Computed values

At the r2SCAN meta-GGA level, IrAgCu2Al4 (Cmm2) shows an atomic volume of 14 Å3/atom.

At the WC level, Ca2Ir3As (R-3m) shows a mean density of states in a window of roughly ±0.2 eV centred on E_F of 0.530 states/eV per atom.